First-principles data

monoclinic HfO₂, W atom occupying a Hf lattice site adjacent to a vacancy on the O sublattice, charge +2, spin 1, on the O site with 3 Hf at a mean 2.08 Å, about C1 symmetry, nucleus: Hf with 7 O at 2.04 to 2.23 Å, 3.37 Å from the atom with the most spin | DD-PBE0 on HSE06 geometries | spin density integrated over the atom's Voronoi cell: 0.008 electrons
4H-SiC (space group P6₃mc), C-on-Si antisite adjacent to a Cl atom occupying a C lattice site, 4H polytype, charge +2, spin 1/2, on the hexagonal site of Si and the quasi-cubic site of C, about Cs symmetry, nucleus: C with 4 Si at 1.88 to 1.89 Å, 4.35 Å from the atom with the most spin, mean of 2 alike | r2SCAN on HSE06 geometries | spin density integrated over the atom's Voronoi cell: 0.017 electrons